Compound, Symmetry, System, Functional, IP [eV]
Ga4AlAs3Sb2, "R3m, No. 160", "(11-20) face, 4.1 Å film", DFT (PBEsol), 5.14
Na2TiNi2S4, "C2/m, No. 12", "(010) face, 3.5 Å film", hybrid DFT (HSE06), 5.53
Ba2PbF6, "Immm, No. 71", "(001) face, 19.2 Å film", vdW-DF, 5.16
La2PbI2, "P-3m1, No. 164", "two-dimensional crystal, 2 layers", HISS+SOC, 4.31
Ga3AlPSb3, -, "slab model of the (11-20) surface, about 8 Å thick (on the ordered crystal's own axes), with As for the outermost Sb", DFT (r2SCAN), 5.35
KNaHg2Br6, "R-3, No. 148", "(11-20) face, 3.6 Å film", DFT (r2SCAN), 6.72
CaMg2AsSb, "P3m1, No. 156", "(11-20) face, 9.0 Å film", HSEsol, 4.73
ZnAlNO, "Pca21, No. 29", "(100) face, 8.2 Å film", DFT (r2SCAN), 5.70